Calculated properties

* Nb (space group Im3̄m), Cl at a vacancy trap site, vacancies in thermal equilibrium, HCl and H₂ partial pressures of 1 bar each, neglecting compound formation: PBEsol on rescaled r2SCAN geometries (remark: not checked against measurements) log10 of the chlorine solubility (atoms per host atom) at 100 °C -28.7, log10 of the chlorine solubility (atoms per host atom) at 400 °C -17.6, log10 of the chlorine solubility (atoms per host atom) at 800 °C -12.4
* single iron adatom supported on monolayer ZrS₂ in the 1T phase: PBEsol (remark: the same calculation in r2SCAN+rVV10 missed its lab check on barriers) hopping diffusion barrier E_hop along the lowest-barrier direction 1.468 eV
* InAs (F-43m) with F on 3.12% of the As sites (5.6×10²⁰ cm⁻³), periodic array of neutral dopants, at the undoped r2SCAN+rVV10 lattice, site symmetry mm2, no spin-orbit coupling: r2SCAN (remark: not checked against measurements) Ω_cell × rms electron–dopant matrix element Mkk′ for k and k′ 0.90 Å⁻¹ apart at 1.27 eV from the band edge 140 eV Å³
* gas-phase reaction Zr(iPr)(OMe)3 → Zr(OMe)3 + iPr: a collision-limit estimate on r2SCAN-D4//PBE0-D3(BJ) (remark: not checked against measurements) log10(k∞,max/s⁻¹) at 300 °C -1.4, log10(k∞,max/s⁻¹) at 400 °C 1.7
* Ga-Zn-O in the amorphous phase (Ga:Zn at. ratio 1:1), O atom (neighbours Ga at 1.84 Å (which has 4 O), Zn at 1.97 Å (4 O), Zn at 2.02 Å (3 O), Zn at 2.18 Å (4 O); 2.63 Å from the defect) at an O vacancy holding one H (charge 0; as H on metal; the missing O was bonded to 1 Ga and 3 Zn; nearest metals Zn at 1.7 Å, Zn at 2.0 Å, Ga at 2.2 Å, Zn at 2.7 Å and Zn at 3.0 Å): LAK on r2SCAN geometries (remark: not checked against measurements; a learned potential made the glass; it may ionize in a larger cell; this form is never the stable one in HSE06) A_iso(¹⁷O) -96.0 MHz, smallest-magnitude principal value of the ¹⁷O hyperfine tensor -88.0 MHz, intermediate-magnitude ¹⁷O A-tensor principal component -88.0 MHz, oxygen-17 principal hyperfine parameter A of largest magnitude -112 MHz
* bare (0001)-oriented ruthenium surface, ordered monolayer of the phosphonic acid C18H39O3P (R-PO(OH)2 → RPO3H* + ½ H2, R = octadecyl): r2SCAN+rVV10 on rev-vdW-DF2 geometries (remark: this kind of calculation missed its lab check) grafting density giving the lowest per-molecule energy (of 3.17, 3.97 and 4.54) 4.54 molecules/nm²
* Si-C scission of SiF₃-C₂H₅ by HF₂⁻ in water, modelling a low-k film before or after plasma exposure, 1 M etchant, 3 more waters treated explicitly, associative channel: LC-ωPBE-D3(BJ)/SMD//B3LYP-D4 (remark: this method missed its lab check) ΔG(separated reactants → product complex) at 25 °C -90.5 kJ/mol
* protonolysis reaction W(CH₃O)F₅(g) + CH₃OH(g) → W(CH₃O)₂F₄(g) + HF(g): ωB97X-D3(BJ) new W–O bond length in the first product 1.84 Å, MBO(W–O) for the new bond in the first product 1.25, Hirshfeld atomic charge of tungsten in product 1 0.91 e, new H–F bond length in the second product 0.93 Å, Mayer's bond order for the new hydrogen-fluorine bond in the second-listed product 0.97
* CHC(CH)O adsorbate on the Al/Ru-terminated RuAl(110) facet: rev-vdW-DF2 minimum adsorbate–surface C–Al distance 2.12 Å, minimum adsorbate–surface C–Ru distance 2.13 Å, r(C–H) within the adsorbate 1.10 Å, maximum C-C bond length within the adsorbate 1.55 Å, r(C–O) within the adsorbate 1.22 Å
* the reaction Co(CO)3(NO)* → Co(CO)3* + NO* on Si-terminated CoSi2(111) precovered with 5.4 Co per nm², 1.12 nm² cell: harmonic transition-state theory on r2SCAN+rVV10//rev-vdW-DF2 (remark: the same calculation in rev-vdW-DF2 missed its lab check on clean surfaces' barriers; may be too fast, as any rise to the separated fragments isn't counted) base-10 logarithm of the reactive sticking coefficient at 300 °C 0.0
* a single Co adatom on Re(0001): r2SCAN+rVV10 nearest-neighbour distance to Re at the saddle point for the most facile hop 2.40 Å, vertical distance above the clean surface's outermost atom at the saddle of the minimum-barrier hop 1.92 Å, Bader charge at the saddle point of the lowest-barrier hop 0.10 e, magnitude of the adatom's Hirshfeld spin moment at the transition state of the lowest-barrier hop 2.21 μB
* In-Ga-O in the amorphous phase (In:Ga at. ratio 1:5), Ga atom (with a share of the trapped electrons; neighbours O at 1.80, 1.92 and 2.10 Å; nearest metal Ga at 2.45 Å; 1.82 Å from the defect) at an O vacancy holding one H (charge -1; as H on metal; the missing O was bonded to 1 In and 2 Ga; nearest metals Ga at 1.3 Å, Ga at 1.8 Å, In at 2.4 Å, Ga at 3.1 Å and Ga at 3.6 Å): LAK on r2SCAN geometries (remark: such values missed their lab check; a learned potential made the glass; the structure isn't a minimum in HSE06; it may ionize in a larger cell; metals trap two of the electrons, and in HSE06 such forms are almost never as stable as charge +1) C_Q(⁷¹Ga) -43.0 MHz, quadrupole asymmetry parameter η 0.62
* In-Zn-O in the amorphous phase (In:Zn at. ratio 1:3), O atom (bonded to 2 In and 2 Zn; 3.90 Å from the defect) (the higher in shift of 2 such) at an O vacancy with one H 4.1 Å away (charge -1; as H on metal; the missing O was bonded to 1 In and 3 Zn; the metals nearest to the vacant site are In at 1.4 Å, Zn at 1.8 Å, Zn at 2.1 Å, Zn at 2.7 Å and Zn at 3.3 Å): r2SCAN (remark: not checked against measurements; a learned potential made the glass; it may ionize in a larger cell; metals trap two of the electrons, and in HSE06 such forms are almost never as stable as charge +1; without the cell's charged background, about 0.2 eV higher per unit of positive charge; with the core hole its sign may differ) initial-state ΔBE(O 1s) vs. the O mean in the defect-free film 0.16 eV, initial-state oxygen 1s core-electron binding energy minus that of the same atom without the defect 0.00 eV
* α-cristobalite SiO₂(101) with a single-silanol density of 4.9 nm⁻², band of the Si-O stretch of OH bonded to Si (one mode per cell) at the reacting site after the step O-HfCl(OH)2* + H2O → O-Hf(OH)3* + HCl (earlier: HfCl4 binds at O-H and loses Cl as HCl, then H2O replaces the grafted group's Cl with OH, releasing HCl (twice)), 1.6 nm² per periodic cell: PBEsol (remark: not checked against measurements; the product may have lower forms) surface-normal component of the infrared intensity per cell 40 km/mol
* gaseous MoCl3, name: molybdenum trichloride: binary-encounter-Bethe (BEB) theory on G0W0 levels//ωB97X-D3(BJ) (remark: not checked against measurements) Maxwellian EII rate coefficient at kT_e = 2 eV 3.7e-16 m³/s, Maxwellian EII rate coefficient at kT_e = 3 eV 3.2e-15 m³/s, Maxwellian EII rate coefficient at kT_e = 5 eV 2.2e-14 m³/s, Maxwellian EII rate coefficient at kT_e = 10 eV 1.1e-13 m³/s
* O vacancy with added 2 F near the interface of SiO2 on Si0.75Ge0.25(001) strained to Si, 0.4 Å deep in a-SiO₂, measured from interface 1: TASK (remark: one site in one model; one charge is only metastable; the same calculation in HSE06 missed its lab check) thermodynamic charge-state transition energy (+2/0) from the valence band top of Si₀.₇₅Ge₀.₂₅ -1.14 eV
* HfN (space group Fm3̄m), Ti_Hf at the (111) CTB with a cation twin plane: RPBE on r2SCAN geometries (remark: not checked against measurements; the reference site may not be converged) segregation energy at the site closest to the fault plane (negative = bound) 0.263 eV, segregation energy at the lowest-energy site near the fault (negative = bound) 0.100 eV
* GaAs (space group F-43m), As vacancy at the As core of the Frank partial of vacancy type, Burgers vector 1/3⟨111⟩, line along ⟨110⟩, fault plane (111), lowest core structure found, one defect per 16.0 Å of line: r2SCAN (remark: this method missed its lab check in Si; includes the potential of a charged line, which depends on the cell; may include the metastable core's own relaxation) binding energy to the dislocation in charge state +1 (positive = attractive) 2.93 eV, binding energy to the dislocation in charge state -1 (positive = attractive) 2.88 eV
* AlIr (space group Pm3̄m), molybdenum diffusion via vacancies, substitutional on the Ir site, paired with V_Ir: optB86b-vdW on r2SCAN geometries (remark: not checked against measurements; may not be converged with the cell's size; a structure wasn't relaxed in its final electronic state) binding energy of the solute–vacancy pair (positive values mean binding) -0.32 eV
* reaction HI* → H* + I* on Al-terminated γ-TiAl(110) precovered with 7.3 I per nm², slab cell with a surface area of 1.37 nm²: harmonic transition-state theory on rev-vdW-DF2 (remark: this method missed its lab check on clean surfaces' barriers; the surface itself rearranges; the layer rearranges into a lower form than its reference; the layer has a lower arrangement that the search missed; counts from the reactant's rearranged layer; the search may have missed a lower arrangement of the layer; may include a further rebuilding of the surface) log10(kf/s⁻¹) at 200 °C 8.1, log10(kf/s⁻¹) at 300 °C 8.9, log10(kf/s⁻¹) at 400 °C 9.4
* In-Ga-O in the amorphous phase (In:Ga at. ratio 3:1), O atom (neighbours In at 2.12 Å (which has 5 O), In at 2.22 Å (6 O), In at 2.26 Å (6 O), In at 2.26 Å (6 O); 2.33 Å from the defect) at an O vacancy (charge +2; the missing O was bonded to 2 In and 1 Ga; nearest metals Ga at 2.3 Å, In at 2.5 Å, In at 2.5 Å, Ga at 2.6 Å and In at 2.9 Å), spectrum broadened by 1 eV, photon energies calibrated using the experimental ZnO peak: LAK with a full core hole on r2SCAN geometries (remark: not checked against measurements; a learned potential made the glass) O K-edge XAS peak cross-section (1st of 2 peaks) 1.14 Mb, σ_peak (O K-edge, 2nd of 2 peaks) 0.74 Mb
* wurtzite GaN with Li on 8.33% of the cation sites and Zr on 16.7% of the cation sites, stress-free, one quasi-random Ga36Zr8Li4N48 cell: r2SCAN (remark: the same calculation in r2SCAN+rVV10 missed its lab check) high-frequency relative permittivity ε∞ perpendicular to c 5.82, electronic contribution-only relative permittivity ε∞,33, 3 ∥ c 5.97
* In-Zn-O in the amorphous phase (In:Zn at. ratio 1:2), O atom (bonded to 4 Zn; 2.55 Å from the defect) at an O vacancy (charge +2; the missing O was bonded to 1 In and 3 Zn; nearest metals Zn at 1.9 Å, Zn at 2.3 Å, In at 2.3 Å, Zn at 2.6 Å and Zn at 2.9 Å): HSE06 on r2SCAN geometries (remark: such values missed their lab check; a learned potential made the glass) ¹⁷O quadrupolar coupling constant C_Q 3.42 MHz
* (110)-oriented SrZrO₃/BaZrO₃ perovskite superlattice, period of 1 + 1 cation planes, relaxed to zero stress, P42/nmc symmetry, axes apc ≤ bpc: PBEsol (remark: the same calculation in PBEsol on the r2SCAN+rVV10 structure missed its lab check; its symmetry isn't settled) optical relative permittivity parallel to a 4.81, relative permittivity at optical frequencies for E ∥ b 4.81, electronic (ion-clamped) permittivity along c 4.84
* amorphous SiBCN with 8% H (modelled as Si28B24N54C8H10), reaction B-C + CH3OH → B-OCH3 + H-C of one molecule with one B-C bond, at one 1.55 Å bond picked as typical, with the attacked B bonded to 2 N and 1 C, and the leaving C to 2 B and 2 Si at angles of 99°, 111° and 118° to the bond: r2SCAN+rVV10 (remark: not checked against measurements; the glass is a bond-switching model; this glass's gap and easiest reactions may be those of defects) insertion energy of the intact molecule from the gas phase to a site beside the bond in the empty glass -0.81 eV
* AlN (space group P6₃mc), wurtzite-type, compressed along [21̄1̄0] with transverse and shear stresses relaxed to zero: r2SCAN (remark: past the first instability in r2SCAN) [0001] lateral strain at a longitudinal compressive strain of 14% 2.1 %
* monolayer of NbOBr₂ isostructural with NbOI₂, at +2% strain along the metal-oxygen chain axis with the other axis held, uniform polarization reversal at fixed lattice: r2SCAN+rVV10 (remark: not checked against measurements) energy barrier for polarization switching 76.07 meV per 8-atom cell
* polar orthorhombic (Pca21) ZrO2, (101) film at +1% biaxial strain, uniform polarization reversal through the tetragonal structure: PBEsol (remark: the same calculation in r2SCAN+rVV10 missed its lab check; real films switch at far lower fields) intrinsic coercive field for forward switching, from the steepest slope of the energy path 10.0 MV/cm, ideal coercive field from the steepest point of the switching energy profile, backward 10.0 MV/cm
* alpha-Al₂O₃ (space group R3̄c), gallium-oxygen pair (Ga_Al–Oᵢ), lowest formation energy configuration for each q: HSE06 (remark: the supercell may bias an open shell's anisotropy; not checked against measurements) lowest principal value of the force dipole tensor at defect charge q = +1, Fermi level at the top of the valence band (positive when it dilates the crystal) 14.3 eV, P2 (principal elastic dipole components ordered P1 ≤ P2 ≤ P3, positive = expansive), q = +1, EF = E_VBM 17.0 eV, largest principal value of the elastic dipole tensor in charge state +1 with the Fermi level at the VBM (positive for lattice expansion) 29.0 eV
* 4H-SiC(0001) fully terminated by OH on the top-layer Si atoms, one per atom, reaction O-H* + Si2Cl6 → O-Si(SiCl3)Cl2* + HCl (first ligand exchange; SiCl3 = trichlorosilyl), A_cell = 0.98 nm²: HSE06-D3(BJ)//r2SCAN+rVV10 (remark: r2SCAN+rVV10 missed its lab check on barriers; on the hexagonally stacked one of this polytype's two terraces) barrier height ΔE‡ referenced to the adsorbed reactant state 1.75 eV, E(TS) − E(separated reactants) 1.13 eV, transition-state energy relative to the adsorbed products 1.63 eV, overall barrier for reaction and desorption, taken as the largest uphill energy difference from any earlier to any later state 1.75 eV
* the aqueous cleavage of the Si-N bond of Si(NH2)(OH)2-N(SiH3)2 (a cluster model of silicon nitride) by two HF, 3 further explicit waters, etchant at 1 mol/L, its parts already together, associative path: LC-ωPBE-D3(BJ)/SMD//B3LYP-D4 (remark: this method missed its lab check; the change with temperature is unreliable; probably overstates the barrier, as another protonated group would leave first; ωB97M-V's Si-N barriers are far below those from measured etch rates) log10(k_Eyring/s⁻¹) per bond at 80 °C with 1 mol/L pre-associated etchant 7.4
* aminated monoclinic HfO2(001), with 3.8 bridging NH2 and 3.8 bridging OH per nm², S atom (bonded to 2 H, and to Hf of the surface; donating an H bond to O) of intact adsorbed H2S, coverage 0.95 per nm²: r2SCAN ΔSCF on r2SCAN+rVV10 geometries (remark: not checked against measurements; the surface is metastable, as it has a lower form) EB(S 2p3/2) − EB(S 2p3/2 of S bonded to 2 H in gas-phase H₂S) -1.74 eV, S 2p3/2 XPS shift due to initial-state effects, relative to S with 2 bonded H neighbors in H₂S vapor 0.18 eV, S 2p3/2 final-state shift (screening part only) vs. S bonded to 2 H in H₂S(g) -1.92 eV